DFT results

Task: estimate the DFT-r2SCAN result for the Al_{Hf}–N_{O} pair in baddeleyite-type hafnium dioxide (most stable configuration of each charge state) (remark: not checked against measurements).
Answer: triple donor level (2+/3+) above Ev 0.73 eV, dε(+3/+2)/dP, referenced to the VBM -13 meV/GPa and shift per unit pressure of the (+3/+2) trap depth measured from the conduction band edge, EC − ET 18 meV/GPa

Q: What does RPBE ΔSCF on r2SCAN+rVV10 geometries give for a surface Rh atom (bonded to 9 Rh, and to N of the adsorbate; 0.1 Å above the adsorbate-free surface's top heavy atom; one of 3 alike) beside reacted NF3 (split into N (on Rh) and 3 × F (on Rh)) on uncovered (111) face of rhodium (surface coverage 1.01 nm⁻²) (remark: its lab check passed, but had no case like this; other products may be lower)?
A: The Rh 3d5/2 XPS peak position on a Fermi-referenced binding-energy scale calibrated with one measured line is 307.25 eV and the binding energy offset of the rhodium 3d5/2 photoemission peak from the substrate's own peak is 0.03 eV.

Task: estimate the DFT-r2SCAN result for a Ga atom (bonded to 4 O; 3.94 Å from the defect) at an O vacancy holding one H (charge +1; as H on metal; the missing O was bonded to 2 In and 1 Zn; nearest metals In at 2.1 Å, In at 2.1 Å, Zn at 2.3 Å, Ga at 2.9 Å and Zn at 3.1 Å) in amorphous InGaZnO4 (remark: not checked against measurements; a learned potential made the glass; the structure isn't a minimum in HSE06; without the cell's charged background, about 0.2 eV higher per unit of positive charge; with the core hole its sign may differ).
Answer: initial-state chemical shift of the Ga 1s binding energy from its mean in the defect-free film -0.36 eV and Ga 1s binding energy shift in the initial-state approximation, relative to the same atom without the defect -0.05 eV

Task: estimate the rev-vdW-DF2//r2SCAN+rVV10 result for the reaction [C2H3O2]* + Hf(NMe2)4 → NMe2* + [C2H3O2]Hf(NMe2)3 (Hf(NMe2)4 = tetrakis(dimethylamido)hafnium) at a full inhibitor layer of acetic acid (bound by AcOH + OH* → C2H3O2* + H2O; 0.7 per nm²) on methylated a-SiO2 representing SiOCH, with surface densities of 2.8 nm⁻² for Si-CH3 and 1.4 nm⁻² for OH (1.45 nm² supercell) (remark: not checked against measurements; one patch of a glass that a learned potential made; the by-product is still bonded; the slab may have a lower form).
Answer: energy change on going from the separated reactants to an intermediate that retains the by-product -0.46 eV

Task: estimate the optB88-vdW//rev-vdW-DF2 result for the reaction Ru(acac)3* → Ru(CH3C(O)CHC(CH2)O)(acac)2* + H* on Ru(0001) precovered with 12.6 Si per nm² (1.59 nm² cell, acac: acetylacetonate) (remark: the same calculation in rev-vdW-DF2 missed its lab check on clean surfaces' barriers; the layer has a lower arrangement that the search missed; the barrier may be far too high, as the path may not begin at the reactant's lowest pose; the surface itself rearranges; the layer rearranges into a lower form than its reference; the search may have missed a lower arrangement of the layer; only an estimate, as no saddle converged; it binds differently on the clean surface).
Answer: transition-state destabilization relative to the clean surface, both energies referenced to the gas (positive = less stable) 2.26 eV

Task: estimate the B2GP-PLYP-D3(BJ)//ωB97X-D3(BJ) result for the gas-phase dissociative ionization e⁻ + TaFCl → TaF⁺ + Cl + 2 e⁻ (remark: not checked against measurements; a ground state's spin is unsure).
Answer: 0 K thermochemical limit for the reaction 12.62 eV

Q: What does harmonic transition-state theory on RPBE//rev-vdW-DF2 give for IrF5* → IrF4* + F* on Ir(111) (remark: further bonds break past the saddle)?
A: The log10(k1/s⁻¹), forward step, T = 200 °C is 8.4, the log10(k1/s⁻¹), forward step, T = 300 °C is 9.2, the log10(k1/s⁻¹), forward step, T = 400 °C is 9.8 and the log₁₀(k_−1/s⁻¹), reverse step, per site with θ = 1 for each reacting adsorbate, T = 300 °C is 5.0.

Task: estimate the HSE06 ΔSCF on r2SCAN+rVV10 geometries result for a C atom (in CH3; bonded to 3 H, and to Si of the surface) of reacted AlMe2(OiPr) (split into C4H10AlO (on Si) and CH3 (on Si)) on clean Si(100)-p(2×2) surface with asymmetric dimers (surface coverage 0.85 nm⁻²) (remark: not checked against measurements; other products may be lower).
Answer: C 1s photoelectron binding-energy shift ΔEb, taking C bonded to 3 H and Al in gaseous Me2Al(O-i-Pr) as zero -0.63 eV

Task: estimate the ωB97X-D3(BJ) result for gaseous Ga(NCO)3 (name: tris(isocyanato)gallium).
Answer: net atomic charge of gallium in the Hirshfeld scheme 0.79 e and Hirshfeld charge on each isocyanato ligand -0.26 e

Task: estimate the r2SCAN+rVV10 result for tricarbonyl(trimethylenemethane)ruthenium adsorbed on a full inhibitor layer of methanesulfonic acid (bound by MeSO3H + NH2* → CH3SO3* + NH3; 3.4 per nm²) on a-Si3N4 with an areal density of 4.3 per nm² for NH2 and 4.3 per nm² for NH (1.16 nm² supercell) (remark: one patch of a glass that a learned potential made; the slab has a lower form).
Answer: shortest adsorbate–surface O–H distance (O of the adsorbate, H of the surface) 2.23 Å, vertical position of the precursor's Ru atom relative to the topmost non-hydrogen atom of the unperturbed layer, positive above 1.8 Å and net QTAIM (Bader) charge of the adsorbed species 0.00 e

Task: estimate the rev-vdW-DF2 result for the Ni(CO)4* fragmentation step giving Ni(CO)3* + CO* on a NiAl(110) slab with an Al/Ni mixed termination (remark: this method puts whole depositions too far uphill).
Answer: reaction energy relative to isolated adsorbed species, without coadsorbate interactions -1.61 eV

Task: estimate the r2SCAN+rVV10 result for Sc-substituted wurtzite AlN (33.3% cation-site substitution) ((0001) film, equibiaxial strain +1%, one SQS realization, cell contents Al32Sc16N48) (remark: not checked against measurements).
Answer: piezoelectrically stiffened longitudinal sound velocity along the c axis 8.67 km/s

Task: estimate the HSE06-D3(BJ)//r2SCAN+rVV10 result for the reaction O-H* + MoOCl4 → O-MoOCl3* + HCl at a full inhibitor layer of (dimethylamino)trimethylsilane (bound by SiMe3(NMe2) + H* → SiC3H9* + C2H7N; 2.7 per nm²), less one molecule per cell, on amorphous Al2O3 with 7.2 OH/nm² (1.11 nm² supercell) (remark: not checked against measurements; one patch of a glass that a learned potential made; the slab has a lower form).
Answer: TS energy relative to separated reactants -0.85 eV, activation barrier relative to the adsorbed state 0.16 eV, TS energy on the inhibited surface relative to that on the uninhibited surface, each at its best site 0.52 eV, reaction energy to the adsorbed products, relative to the separated reactants -1.70 eV and ΔE_rxn (separated reactants → separated products) -1.45 eV

Task: estimate the PBE0-D3(BJ)//ωB97X-D3(BJ) result for gaseous ZnMe(OtBu) (name: (tert-butoxo)(methyl)zinc) (remark: not checked against measurements).
Answer: IP_vert 8.93 eV and IP_ad 8.54 eV

Task: estimate the harmonic transition-state theory on optB88-vdW//rev-vdW-DF2 result for c-[CCHCHCHCHCH]* + O* → c-[CCCHCHCHCH]* + OH* on Mo(321) (remark: the same calculation in rev-vdW-DF2 missed its lab check on barriers).
Answer: log10 of the forward reaction rate per site in s⁻¹ at unit coverages and 200 °C 1.6, log10 of the forward reaction rate per site in s⁻¹ at unit coverages and 300 °C 3.7, log10 of the forward reaction rate per site in s⁻¹ at unit coverages and 400 °C 5.1 and log₁₀(k_−1/s⁻¹), reverse step, per site with θ = 1 for each reacting adsorbate, T = 300 °C 4.6

Task: estimate the DD-r2SCAN result for the N_{i}–O_{i} pair in 4H-silicon carbide (most stable configuration of each charge state) (remark: not checked against measurements).
Answer: transition level (1−/1+) above Ev 1.73 eV, dε(+1/-1)/dP, referenced to the VBM -2 meV/GPa and shift per unit pressure of the (+1/-1) trap depth measured from the conduction band edge, EC − ET 5 meV/GPa

Task: estimate the HSE06 on r2SCAN geometries result for an O atom (bonded to 2 In and 1 Ga; 3.10 Å from the defect) at interstitial H (charge -1; as a hydroxyl; nearest metals Zn at 2.5 Å, Zn at 2.5 Å, In at 2.6 Å, In at 2.9 Å and In at 3.0 Å) in amorphous 4:2:3 indium-gallium-zinc oxide (remark: such values missed their lab check; a learned potential made the glass; it may ionize in a larger cell; metals trap two of the electrons, and in HSE06 such forms are almost never as stable as charge +1; the sign means little, as η is near 1).
Answer: ¹⁷O quadrupole coupling C_Q (eQV_zz/h) 4.17 MHz

Task: estimate the RPBE//rev-vdW-DF2 result for dissociation of adsorbed SiClF3 into SiF3* and Cl* on Si-terminated C54 TiSi2(111) (remark: the reactant is unbound in this method, so this means little).
Answer: forward barrier Ea,fwd, referenced to the adsorbed reactant 0.95 eV

Task: estimate the DFT-r2SCAN result for an interfacial Si dangling bond (C₃ back-bonds) at nitrided SiO2 on polar 4H-SiC (0.7 Å into the 4H-SiC from interface 1, the Si face, (0001), of 4H-SiC against nitrided SiO2, total charge 0, reaction: Si• + HF → Si-F + H) (remark: one path at one site in one model; the reactants have a lower arrangement; the products have a lower arrangement; not checked against measurements).
Answer: reaction energy -0.11 eV

Task: estimate the rev-vdW-DF2//r2SCAN+rVV10 result for the ligand transfer F* + Si(CH3)4 → CH3* + SiF(CH3)3, which hands CH3 to a top Ca atom (originally bonded to 7 F) on (111) CaF2 surface (1.52 nm² surface cell) (remark: not checked against measurements).
Answer: energy of adsorption before the reaction step (negative if bound) -0.27 eV, ΔE_rxn (separated reactants → separated products) 1.55 eV, ΔE_rxn (separated reactants → adsorbed products, before desorption) 1.19 eV and energy to desorb the gaseous product 0.36 eV

Q: What does LAK on r2SCAN geometries give for an O atom (bonded to 4 In at 2.15 to 2.34 Å) in amorphous 3:1:2 indium-gallium-zinc oxide (defect-free quenched configuration #7) (remark: such values missed their lab check; a learned potential made the glass)?
A: The ¹⁷O quadrupole coupling C_Q (eQV_zz/h) is -1.53 MHz.

Q: What does r2SCAN ΔSCF on r2SCAN+rVV10 geometries give for an N atom (in C7H12NOZr; bonded to 2 C and Zr, and to Zr of the surface) of the adsorbed product of the step O-Zr(C5H5)(NMe2)2* + H2O → O-Zr(C5H5)(NMe2)(OH)* + HNMe2 (earlier: ZrCp(NMe2)3 binds at O-H and loses NMe2 as HNMe2) on OH-terminated m-ZrO2(-111) (4.5 bridging OH nm⁻²) (surface coverage 0.75 nm⁻²) (remark: its lab check passed, but had no case like this; the product may have lower forms)?
A: The N 1s binding energy (referenced to the vacuum level of the adsorbate-free surface, calibrated to one measured line) is 402.65 eV.

Q: What does ωB97M-V//ωB97X-D3(BJ) give for the gas-phase dissociative electron attachment e⁻ + Sc(SiMe3)Cl2 → Sc(SiMe3)Cl⁻ + Cl (remark: not checked against measurements; a ground state's spin is unsure; spin-contaminated)?
A: The 0 K thermochemical limit for the reaction is 4.07 eV.

Task: estimate the DFT-r2SCAN result for the point defect H_{i} in c-boron arsenide (most stable configuration of each charge state) (remark: not checked against measurements).
Answer: donor level (0/1+) above Ev 0.32 eV, dε(+1/0)/dP, referenced to the VBM 2 meV/GPa and shift per unit pressure of the (+1/0) trap depth measured from the conduction band edge, EC − ET -9 meV/GPa